When CoCuAl3 (space group P3m1) is calculated with EAM (force field), the elastic constant C44 is 21.26 GPa.